DFT results

At the r²SCAN level, AgMn(SeO4)2 (space group P-1) shows an energy above hull (E_hull) of 94 meV/atom, an atomization energy per atom of 3.69 eV per atom and a ρ_calc of 4.85 g/cm3.